Computed values

ZrVSi in I4/mmm
functional: DFT (r2SCAN)
largest atom-resolved magnetic moment: 0.86 μB
saturation magnetization: 0.00 T
magnitude of the spin polarisation of the Fermi-level density of states: 0.00 %
energy gain of the FM state over the most stable alternative spin configuration: -11 meV per magnetic atom

2H-niobium(IV) selenide
functional: r2SCAN+rVV10
E_exf: 22.58 meV/Å^2

Ca₃O₁₂SrTi₄ in Pm, No. 6
functional: DFT (r2SCAN)
formation energy: -3.4 eV/atom

MoN₂Zr₂ in P4/nmm, No. 129
functional: DFT (r2SCAN)
shear modulus μ: 155 GPa
Young's modulus of elasticity: 388 GPa